Calculated properties

According to r2SCAN+D3(BJ), Pt$_{2}$S$_{2}$SeTe in C2/m ([010] axis strained by +1%, remaining dimensions unchanged) has an electronic density of states near the Fermi level (within about 0.4 eV) of 0.167 states/eV per atom, a strain-induced change in total energy of 1.115 meV per atom and a uniaxial stress (tension positive) of 1.678 GPa.
According to r2SCAN+rVV10, In$_{4}$Sb$_{2}$STe$_{8}$ in C2/m (at the lattice parameters of Bi$_{4}$Sb$_{2}$STe$_{8}$) (remark: doubtful) has an electronic density of states near the Fermi level (within about 0.4 eV) of 0.107 states/eV per atom.
At the r²SCAN level, Ag5CuSn2 in P21/m (+2.4% uniaxial strain along [001]) shows an electronic density of states near the Fermi level (within about 0.4 eV) of 0.245 states/eV per atom.
At the GFN1-xTB (tight binding) level, MoTiS$_{3}$Se in P3m1 (biaxial ε$_{∥}$ = +1.5%, (0001) plane) (remark: doubtful: it relaxed to a cell whose proportions differ from the given one's by over 8%) shows an electronic density of states near the Fermi level (within about 0.4 eV) of 0.529 states/eV per atom, a strain-induced change in total energy of 4.210 meV per atom and a ⟨σ$_{∥}$⟩ (tension positive) of 2.364 GPa.
At the AM05 level, MnFe2Co4Ni5 in Pmmm (at 8 GPa) shows an electronic density of states near the Fermi level (within about 0.4 eV) of 1.079 states/eV per atom, a near-E$_{F}$ spin polarization of -9.80 % and a maximum local spin moment of 2.633 μ_B.
According to revTPSS, ordered Hf$_{0.5}$Ti$_{0.5}$Si in Pmc2$_{1}$ has an electronic density of states near the Fermi level (within about 0.4 eV) of 0.340 states/eV per atom.
According to TPSS, Pt$_{2}$Co$_{3}$Si$_{10}$ in I4/mmm (biaxial ε$_{∥}$ = -1%, (100) plane) has an electronic density of states near the Fermi level (within about 0.4 eV) of 0.227 states/eV per atom.
According to MS2, Ti$_{3}$CN$_{2}$ in P-3m1 has an electronic density of states near the Fermi level (within about 0.4 eV) of 0.335 states/eV per atom.